Calculated properties

- a free-standing (112) film of 6 cation layers cut from anatase (I41/amd) TiO2, with 1 × (3 O replaced by 2 N) on each face per 29 Å² cell: one-shot HSE06 on r²SCAN+rVV10 orbitals and geometries (remark: not checked against measurements; these methods wrongly put other TiO2 phases below rutile) energy relative to the bulk rutile (P42/mnm) phase and free NH3 and H2O at 0 K 1001.8 meV per cation, bulk energy difference ΔE (parent crystal minus P42/mnm rutile) -90.5 meV per cation